A (100)-cut slab of BaNi2Si (film thickness ~10 Å) was studied in HISS+SOC, where its DOS near E_F (about ±0.2 eV) equals 0.368 states/eV per atom.
Ti3WAl2C2 in P3m1 was studied in r2SCAN+SOC, where its DOS near E_F (about ±0.2 eV) equals 0.351 states/eV per atom.
Within BEEF-vdW, the (1 0 0) face of tetragonal SrPdCuGe2 in #119 (t_film = 6.5 Å) is found to have a DOS near E_F (about ±0.2 eV) of 0.656 states/eV per atom.
The (100) surface of Pd2Au3Sn2 in C2/m (13.8 Å film) was studied in DFT-PBEsol, where its DOS near E_F (about ±0.2 eV) equals 0.311 states/eV per atom.
tetragonal SrMgZnGa2 in #119 was studied in HSE12s, where its DOS near E_F (about ±0.2 eV) equals 0.355 states/eV per atom.
A (110)-cut slab of MgRu2Al3 (slab thickness of about 9 Å, surface indexed in the ordered cell) was studied in DFT (LDA), where its DOS near E_F (about ±0.2 eV) equals 0.549 states/eV per atom.
LaPtPdGa2 in P4/nmm was studied in BLYP, where its DOS near E_F (about ±0.2 eV) equals 0.697 states/eV per atom.
tetragonal BaRh2B2 in #139 was studied in r2SCAN+SOC, where its DOS near E_F (about ±0.2 eV) equals 0.234 states/eV per atom.
The (1 0 0) face of tetragonal ScHfTi2Sb2 in #107 (t_film = 3.9 Å) was studied in DFT-r2SCAN, where its DOS near E_F (about ±0.2 eV) equals 1.560 states/eV per atom.
Within DFT-r2SCAN, the (1 1 0) face of tetragonal SrCa5Mg4 in #123 (t_film = 11.1 Å) is found to have a DOS near E_F (about ±0.2 eV) of 1.008 states/eV per atom.
The (1 0 0) face of tetragonal La3Ni2N3P2 in #139 (t_film = 7.5 Å) was studied in DFT-HSE06, where its DOS near E_F (about ±0.2 eV) equals 0.316 states/eV per atom.
A (10-10)-cut slab of Fe3Sn (thickness ~9 Å, Ga replacing the outermost Sn atoms) was studied in HSE03, where its DOS near E_F (about ±0.2 eV) equals 0.312 states/eV per atom, its near-E_F spin polarization equals -22.40 % and its max. atomic spin moment m_s equals 3.081 Bohr magnetons.